First-principles data

[Ta(C₄H₃O₆)(OH)₄]²⁻(aq) (distorted octahedral, singlet, ligand bound by 1 alcohol O and 1 carboxyl O, protonated at alcohol O; ligand, in any protonation state: L-tartrate) was studied in ωB97M-V/SMD//B3LYP-D4 with no outer waters, where its IAO net charge q(Ta) equals 1.98 e, its ligand IAO charge, L-tartrate equals -2.13 e, its IAO charge per coordinated OH group (avg.) equals -0.46 e and its most positive IAO partial charge among the hydrogen atoms equals 0.413 e.

[TaO(C₂H₄NO₂)(OH)₃]⁻ in aqueous solution (distorted octahedral, singlet, ligand bound by 1 O on N and 1 carbonyl O, protonated at amide N; ligand, in any protonation state: acetohydroxamate) was studied in ωB97M-V/SMD//B3LYP-D4 with no outer waters, where its IAO net charge q(Ta) equals 1.86 e, its intrinsic atomic orbital charge on the acetohydroxamate ligand equals -0.45 e, its IAO charge per coordinated OH group (avg.) equals -0.51 e, its IAO charge q(O) of the oxo group equals -0.87 e and its most positive IAO partial charge among the hydrogen atoms equals 0.391 e.